DFT results

interstitial H near the interface of Hf0.5Zr0.5O2/SiO2 on Si(001) (2.8 Å into the amorphous SiO2 from interface 3, the second interface of SiO2 with Hf0.5Zr0.5O2, bonded to 1 O at charge +1, bonded to 1 Si at charge -1) was studied in HISS (remark: one site in one model; includes a wider rearrangement of the stack; the same calculation in HSE06 missed its lab check), where its energy of the +1/-1 charge transition level above the valence-band maximum of silicon equals 0.94 eV.
the reactant complex of the gas-phase oxygen transfer Ru(tmm)(CO)2 + N2O → RuO(tmm)(CO)2 + N2 (singlet; tmm: trimethylenemethane) was studied in ωB97X-D3(BJ), where its d(N–O) for the bond broken by the reaction equals 1.18 angstrom, its N–O Mayer BO (bond cleaved in the reaction) equals 1.85, its r_Ru–O (bond formed during the reaction) equals 4.40 angstrom and its Mayer bond order (MBO) of the Ru–O bond created during the reaction equals 0.00.